First-principles data

BaMg₅Si₂ (No. 71); r2SCAN; real part ε_1 of the complex permittivity for 633 nm light 12; imaginary part of the relative permittivity at 633 nm 24
SrPd₅Sn₃ (No. 63); r2SCAN; real part ε_1 of the complex permittivity for 633 nm light -7.1; imaginary part of the relative permittivity at 633 nm 14
YSc₂AgO (No. 123); r2SCAN; real part ε_1 of the complex permittivity for 633 nm light 2.3; imaginary part of the relative permittivity at 633 nm 15
Ca₂LaAg₃ (No. 65); r2SCAN; real part ε_1 of the complex permittivity for 633 nm light -4.6; imaginary part of the relative permittivity at 633 nm 7.6
LaAuZn₂ (No. 216); r2SCAN; real part ε_1 of the complex permittivity for 633 nm light -13; imaginary part of the relative permittivity at 633 nm 12
BaAu₂P (No. 119); r2SCAN+rVV10; real part ε_1 of the complex permittivity for 633 nm light 8.6; imaginary part of the relative permittivity at 633 nm 4.3
NbCu₃Zn₂ (No. 123); r2SCAN; real part ε_1 of the complex permittivity for 633 nm light -7.9; imaginary part of the relative permittivity at 633 nm 7.4
TaW8Mo3 (C2/m); r2SCAN; real part ε_1 of the complex permittivity for 633 nm light 0.52; imaginary part of the relative permittivity at 633 nm 28
Hf5Ru4Au (P4/mmm); r2SCAN; real part ε_1 of the complex permittivity for 633 nm light 2.1; imaginary part of the relative permittivity at 633 nm 19
Y₂Cu₃Al (No. 69); r2SCAN; real part ε_1 of the complex permittivity for 633 nm light -12; imaginary part of the relative permittivity at 633 nm 7.9
MgZrPd₂Al₂ (No. 164); r2SCAN; real part ε_1 of the complex permittivity for 633 nm light -1.1; imaginary part of the relative permittivity at 633 nm 15
Zr₃Co₂Ru (No. 123); r2SCAN; real part ε_1 of the complex permittivity for 633 nm light 8.4; imaginary part of the relative permittivity at 633 nm 20